Calculated properties

r²SCAN+rVV10 gives a shorted ferroelectric capacitor of (001)-oriented ZrO2 (space group Pca2_1) with LaO-terminated LaNiO3(001) electrodes (8 cation planes thick, cubic perovskite LaNiO3 strained to fit the film, abrupt single-domain model, polarization counted from cubic fluorite, at the interface that the polarization points toward) (remark: not checked against measurements; the electrode is strained by up to 5.7%; an electrode reconstructed) an areal density of contacts from the film's Zr to the electrode's O of 15.0 per nm², a shortest length of contacts from the film's Zr to the electrode's O of 2.11 Å, a mean length of contacts from the film's Zr to the electrode's O of 2.14 Å, an areal density of contacts from the film's O to the electrode's La of 15.0 per nm², a shortest length of contacts from the film's O to the electrode's La of 2.45 Å and a mean length of contacts from the film's O to the electrode's La of 2.48 Å.